DFT results

Sc4PdGa3 (Pmm2) / r2SCAN / Im ε$_{inter}$ at ħω = 0.5 eV: 80 / Im ε$_{inter}$ at ħω = 0.75 eV: 46 / Im ε$_{inter}$ at ħω = 1 eV: 38 / Im ε$_{inter}$ at ħω = 1.25 eV: 29 / Im ε$_{inter}$ at ħω = 1.5 eV: 21 / Im ε$_{inter}$ at ħω = 2 eV: 14
InPtRhHf (F$\bar{4}$3m, no. 216) / r2SCAN / Im ε$_{inter}$ at ħω = 3 eV: 15 / Im ε$_{inter}$ at ħω = 5 eV: 13